Calculated properties

crystal  symmetry  case  method  bulk modulus K [GPa]
AgMoO6As  No. 19  -  r2SCAN  39
Sc2Te3  Fddd  -  r²SCAN+rVV10  42
Al9Co2  No. 14  -  r2SCAN  116
Ti5Mn7  P-3m1  no spin  r2SCAN  215
tetragonal bilayer strontium ruthenate  -  -  r2SCAN  156
CsPO2NH  R-3  -  r2SCAN  28
GaMgGd  No. 189  -  r2SCAN  62
Sn7Be16CrGe8As32  No. 81  -  r2SCAN  72